{"formula": "pentatitanium trisilicide", "sg": "#193", "case": "Mn5Si3 prototype, [2-1-10] tensile loading, all other stresses zero", "xc": "r2SCAN", "remark": "run without spin, though a magnetic state lies lower at the highest stress", "interatomic distance of the most elongated Ti-Si neighbor pair at 0% strain in tension [Å]": 2.560, "interatomic distance of the most elongated Ti-Si neighbor pair at 1% strain in tension [Å]": 2.579, "interatomic distance of the most elongated Ti-Si neighbor pair at 2.5% strain in tension [Å]": 2.608, "interatomic distance of the most elongated Ti-Si neighbor pair at 5% strain in tension [Å]": 2.657, "interatomic distance of the most elongated Ti-Si neighbor pair at 7.5% strain in tension [Å]": 2.707, "interatomic distance of the most elongated Ti-Si neighbor pair at 10% strain in tension [Å]": 2.759}